Simulation summary

## tetragonal MoTl₂Cl₆ [I4/mmm]
r²SCAN+U+rVV10 results
spacing between the uppermost valence band and the next one of like spin: 0.00 eV

## rhombohedral UTl₂RbCl₆ [R3]
r²SCAN+U results
spacing between the uppermost valence band and the next one of like spin: 0.00 eV
magnitude of the VBM offset between spin channels: 2.56 eV

## cubic CrTlFr₂F₆ [Fm3̄m]
r²SCAN+U results
spacing between the uppermost valence band and the next one of like spin: 0.00 eV
magnitude of the VBM offset between spin channels: 1.02 eV

## RbCo2F6 [C2/m]
r²SCAN+U results
spacing between the uppermost valence band and the next one of like spin: 0.03 eV

## wolframite-type VFeO₄
r²SCAN+U results
spacing between the uppermost valence band and the next one of like spin: 0.16 eV

## monoclinic NaLi₂FeCO₇P [P2₁]
r²SCAN+U results
spacing between the uppermost valence band and the next one of like spin: 0.01 eV

## trigonal CoGeTeO₆ [P3̄1c]
r²SCAN+U results
spacing between the uppermost valence band and the next one of like spin: 0.00 eV

## orthorhombic CoLi₄F₇ [Imm2]
r²SCAN+U results
spacing between the uppermost valence band and the next one of like spin: 0.07 eV

## rhombohedral PaLa₃K₃S₈ [R3̄m]
r²SCAN+rVV10 results
spacing between the uppermost valence band and the next one of like spin: 2.39 eV
magnitude of the VBM offset between spin channels: 2.42 eV

## triclinic CuBiCsF₆ [P1]
r²SCAN results
spacing between the uppermost valence band and the next one of like spin: 0.49 eV
magnitude of the VBM offset between spin channels: 0.51 eV

## monoclinic V₂ScO₆ [Cm]
r²SCAN+U results
spacing between the uppermost valence band and the next one of like spin: 1.76 eV

## monoclinic CoMgSi₂O₆ [C2/c]
r²SCAN+U results
spacing between the uppermost valence band and the next one of like spin: 0.03 eV

## trigonal IrMnAgCl₆ [P3̄1c]
r²SCAN+U results
spacing between the uppermost valence band and the next one of like spin: 0.00 eV

## monoclinic CoNa₂O₃ [C2/m]
r²SCAN+U results
spacing between the uppermost valence band and the next one of like spin: 0.39 eV

## Na3Yb2CrO6 [C2/m]
r²SCAN+U results
spacing between the uppermost valence band and the next one of like spin: 0.00 eV

## FrNiP3O9 [R32]
r²SCAN+U results
spacing between the uppermost valence band and the next one of like spin: 0.00 eV

## monoclinic ordered CuI₀.₅Br₁.₅ [Pm]
r²SCAN+rVV10 results
spacing between the uppermost valence band and the next one of like spin: 0.28 eV

## orthorhombic Re₂VO₉ [Cmc2₁]
r²SCAN+U+rVV10 results
spacing between the uppermost valence band and the next one of like spin: 0.00 eV

## cubic AmAgCs₂Br₆ [Fm3̄m]
r²SCAN+rVV10 results
spacing between the uppermost valence band and the next one of like spin: 0.05 eV

## triclinic TcPbTl₂Cl₈ [P1̄]
r²SCAN+rVV10 results
spacing between the uppermost valence band and the next one of like spin: 0.00 eV

## BaMnMo2O8 [R-3]
r²SCAN+U results
spacing between the uppermost valence band and the next one of like spin: 0.00 eV

## K3NaCu2F9 [P-3m1]
r²SCAN results
spacing between the uppermost valence band and the next one of like spin: 0.93 eV

## monoclinic Rh₂MnNa₂Se₆ [C2/m]
r²SCAN results
spacing between the uppermost valence band and the next one of like spin: 0.01 eV

## orthorhombic MnYCsS₃ [Cmcm]
r²SCAN+rVV10 results
spacing between the uppermost valence band and the next one of like spin: 0.00 eV

## monoclinic Mo₂YBa₃O₉ [C2/m]
r²SCAN+U results
spacing between the uppermost valence band and the next one of like spin: 0.00 eV

## monoclinic PuMnRbSe₃ [P2₁/m]
r²SCAN+rVV10 results
spacing between the uppermost valence band and the next one of like spin: 0.21 eV

## monoclinic CeNaP₄O₁₂ [P2₁/c]
r²SCAN+U results
spacing between the uppermost valence band and the next one of like spin: 0.00 eV
magnitude of the VBM offset between spin channels: 2.97 eV

## Bi2MnSe4 [C2/m]
r²SCAN+rVV10 results
spacing between the uppermost valence band and the next one of like spin: 0.01 eV

## triclinic AuGd₃O₆ [P1̄]
r²SCAN results
spacing between the uppermost valence band and the next one of like spin: 0.01 eV

## triclinic Ti₆CBr₁₂ [P1̄]
r²SCAN+U+rVV10 results
spacing between the uppermost valence band and the next one of like spin: 0.38 eV

## monoclinic FeMgK₂Cl₆ [C2/m]
r²SCAN+U results
spacing between the uppermost valence band and the next one of like spin: 0.85 eV

## Ca2AgUS5 [Cmc21]
r²SCAN results
spacing between the uppermost valence band and the next one of like spin: 0.06 eV